Simulation summary

Within r²SCAN+rVV10, a single S-for-Mo substitution in a freestanding 2H-MoS₂ monolayer strained in plane to εxx = εyy = +4% (remark: not checked against measurements) is found to have a formation energy when neutral (from α-S and bcc Mo) of 5.42 eV, an energy of formation when neutral, molybdenum-rich environment of 6.74 eV and an energy of formation when neutral, sulfur-rich environment of 2.79 eV.

interstitial O inside the layer in free-standing monolayer 2H-WSe2 was studied in rev-vdW-DF2 (remark: not checked against measurements), where its defect formation energy in the neutral charge state, with the chemical potential set by O₂ gas equals -0.49 eV.

S-site Si in free-standing 2H-WS₂ single layer was studied in r²SCAN+rVV10 (remark: a lower bound, as the guest's own compounds aren't counted; not checked against measurements), where its defect formation energy in the neutral charge state, W-rich limit, bulk diamond-cubic Si as the Si reservoir equals 2.87 eV and its defect formation energy in the neutral charge state, S-rich limit, bulk diamond-cubic Si as the Si reservoir equals 4.15 eV.